Computed values

r²SCAN+rVV10 gives Sc5HfLi4 (P4/mmm, no. 123) a N(E) within ~0.2 eV of E_F of 1.341 states/eV per atom.
SCAN gives NiRu7 (P-6m2, no. 187) ((10-10) biaxial strain, ε_∥ = -1.5%, ε_⊥ = 0) a N(E) within ~0.2 eV of E_F of 1.019 states/eV per atom.
HSE06 gives V2WRe2 (R-3m, no. 166) a N(E) within ~0.2 eV of E_F of 0.367 states/eV per atom.
HSE03 gives Mn2Co2Pd2GaAl (P-4m2, no. 115) a N(E) within ~0.2 eV of E_F of 0.337 states/eV per atom, a spin polarization near E_F of -21.47 % and a largest atomic spin magnetic moment of 4.149 μB.
r²SCAN gives Co6Ru (C2/m, no. 12) a N(E) within ~0.2 eV of E_F of 0.725 states/eV per atom, a spin polarization near E_F of -40.34 % and a largest atomic spin magnetic moment of 1.923 μB.
AM05 gives In3As2Sb (P-3m1, no. 164) a N(E) within ~0.2 eV of E_F of 0.479 states/eV per atom.
PBEsol predicts that ScPdGa (P63/mmc, no. 194) has a N(E) within ~0.2 eV of E_F of 0.452 states/eV per atom, a Voigt–Reuss–Hill shear modulus of 51.53 GPa, a Young's modulus E in the Hill approximation of 135.1 GPa, an energy per atom referenced to the Pnma structure of 6.92 meV atom⁻¹, a Voigt-Reuss-Hill Poisson ratio ν_VRH of 0.311 and a polycrystalline longitudinal sound velocity of 5.063 km s⁻¹.
MGGAC predicts that Ba2MnTaO6 (Fm-3m, no. 225) has a N(E) within ~0.2 eV of E_F of 0.174 states/eV per atom, a spin polarization near E_F of 100 % and a largest atomic spin magnetic moment of 3.847 μB.
r²SCAN+rVV10 predicts that Sc2Se (P-3m1, no. 164) has a N(E) within ~0.2 eV of E_F of 0.936 states/eV per atom.
r²SCAN predicts that Rh2GaAs (Pmc21, no. 26) has a N(E) within ~0.2 eV of E_F of 0.450 states/eV per atom.
PBEsol predicts that CoB (I41/amd, no. 141) ((001) biaxial strain, ε_∥ = +1%, ε_⊥ = 0) has a N(E) within ~0.2 eV of E_F of 0.728 states/eV per atom, a ΔE vs. the undeformed cell of 3.289 meV atom⁻¹ and an avg. in-plane stress (+ = tension) of 6.640 GPa.
AM05 predicts that Hg3SnSe2Te2 (P4/mmm, no. 123) has a N(E) within ~0.2 eV of E_F of 0.369 states/eV per atom.